According to r2SCAN ΔSCF on r2SCAN+rVV10 geometries, a surface Zn atom (bonded to 3 O, and to O of the adsorbate; 1.5 Å below the adsorbate-free surface's top heavy atom) beside the adsorbed product of the step O-ZnMe* + H2O → O-Zn(OH)* + CH4 (earlier: ZnMe2 binds at O-H and loses Me as CH4) on hydroxylated wurtzite ZnO(0001), with 5.6 bridging OH per nm² (coverage 0.92 per nm²) (remark: its lab check passed, but had no case like this; the slab has an unscreened polarization field; the slab's own field lowers the top's lines by roughly 0.2 eV against the substrate's; its calibration, in a metal, may not carry over; the product may have lower forms) has a Zn 2p3/2 core ionization energy (relative to the vacuum level of the surface with no adsorbate, calibrated using one experimental peak) of 1024.12 eV.